Simulation summary

- CaZn2GaAl (I-4m2): r2SCAN lattice parameter along the a axis 4.081 Å, lattice parameter c 11.27 Å
- AgSO4(1 0 0) surface (I-4), 11.7 Å film: r2SCAN DOS near EF (about ±0.2 eV) 0.621 states/eV per atom
- Ge7C (Pmm2), Al incorporated on the Ge sublattice (site 1 of 5), 1 in 56: GFN1-xTB (tight binding) DOS near EF (about ±0.4 eV) 0.132 states/eV per atom
- PbSn3S4 (Pm), neutral Sn vacancy (site 1 of 3), 32-atom cell: r²SCAN+rVV10 average outward relaxation of the first-neighbor shell around the defect 0.097 Å, maximum host-atom displacement 0.279 Å